Calculated properties

SevenNet-l3i5 (machine-learned potential) gives the (11-20) WC-type VN surface (P-6m2, hexagonal) (thickness t = 9.5 Å) a surface energy of 3.0 J/m2.
PET-MAD-S 1.6 (machine-learned potential) predicts that a neutral Si-site vacancy (VSi) (site 2 of 3) in SiC (C2, monoclinic) (in the carbon-rich limit, using a cell of 30 atoms) has a defect formation energy of 1.3 eV.